DFT results

* clean GaN(10-10) surface, surface Ga atom (bonded to 4 N, and to Hf of the adsorbate; 1.2 Å below the adsorbate-free surface's top heavy atom) beside the adsorbed product of the step HfCl4 → HfCl3* + Cl*, adsorption density 1.01 nm⁻²: HSE06 ΔSCF on r²SCAN+rVV10 geometries (remark: its lab check passed, but had no case like this; its calibration, in a metal, may not carry over; the product may have lower forms) Ga 2p3/2 BE (vs. E_vac of the adsorbate-free surface, one-point calibration to experiment) 1122.04 eV
* amorphous InGaZnO4 with 6.9 OH per nm², surface Ga atom (bonded to 5 O; 4.4 Å below the adsorbate-free surface's top heavy atom) beside intact adsorbed AlMe2Cl, coverage 0.86 per nm²: PBEsol ΔSCF on r²SCAN+rVV10 geometries (remark: its lab check passed, but had no case like this; one small patch, and a learned potential made the glass; the surface is metastable, as it has a lower form; its calibration, in a metal, may not carry over; a bond of the surface opens) Ga 2p3/2 BE (vs. E_vac of the adsorbate-free surface, one-point calibration to experiment) 1121.77 eV
* α-Al2O3 (0001) (hydroxylated, bridging OH: 15.3 nm⁻²), Ga atom (in C4H10Ga; bonded to 2 C, and to 2 O of the surface) of the adsorbed product of the step O-H* + GaEt3 → O-GaEt2* + C2H6, adsorption density 0.73 nm⁻²: r²SCAN ΔSCF on r²SCAN+rVV10 geometries (remark: its lab check passed, but had no case like this; its calibration, in a metal, may not carry over; the product may have lower forms) Ga 2p3/2 BE (vs. E_vac of the adsorbate-free surface, one-point calibration to experiment) 1120.71 eV
* clean β-Ga2O3(010) surface, surface Ga atom (bonded to 6 O; 1.5 Å below the surface's top heavy atom; one of 4 alike): PBEsol ΔSCF on r²SCAN+rVV10 geometries (remark: its lab check passed, but had no case like this; the surface is metastable, as it has a lower form; its calibration, in a metal, may not carry over) Ga 2p3/2 core ionization energy (vacuum-level reference, calibrated using one measured peak) 1122.89 eV
* OH-terminated amorphous SiO2 (4.1 OH nm⁻²), Ga atom (bonded to 3 O of the surface) of the adsorbed product of the step O-H* + (O)2GaEt* → (O)3Ga* + C2H6 (earlier: GaEt3 binds at O-H and loses Et as C2H6, then the grafted group loses Et as C2H6 to another O-H), adsorption density 0.69 nm⁻²: r²SCAN ΔSCF on r²SCAN+rVV10 geometries (remark: its lab check passed, but had no case like this; one small patch, and a learned potential made the glass; the surface is metastable, as it has a lower form; its calibration, in a metal, may not carry over; the product may have lower forms) Ga 2p3/2 BE (vs. E_vac of the adsorbate-free surface, one-point calibration to experiment) 1125.26 eV
* bare GaAs(110), surface Ga atom (bonded to 3 As, and to Cl and Hf of the adsorbate; 0.6 Å below the adsorbate-free surface's top heavy atom) beside intact adsorbed HfCl4, coverage 0.74 per nm²: PBEsol ΔSCF on r²SCAN+rVV10 geometries (remark: its lab check passed, but had no case like this; its calibration, in a metal, may not carry over) Ga 2p3/2 BE (vs. E_vac of the adsorbate-free surface, one-point calibration to experiment) 1121.89 eV
* Si0.5Ge0.5(100)-(2×1), with one H on each dimer atom, Ga atom (in C2H6Ga; bonded to 2 C, and to Ge of the surface) of reacted GaMe3 (split into C2H6Ga (on Ge) and CH3 (on Si)), coverage 0.82 per nm²: HSE06 ΔSCF on r²SCAN+rVV10 geometries (remark: its lab check passed, but had no case like this; one random arrangement of the alloy; its calibration, in a metal, may not carry over; other products may be lower) Ga 2p3/2 BE (vs. E_vac of the adsorbate-free surface, one-point calibration to experiment) 1122.03 eV
* clean GaP(110) surface: PBEsol ΔSCF on r²SCAN+rVV10 geometries (remark: its calibration, in a metal, may not carry over) vacuum-referenced Ga 2p3/2 XPS binding energy of the interior component at a depth of roughly 4 Å (calibrated to a single measured peak) 1121.88 eV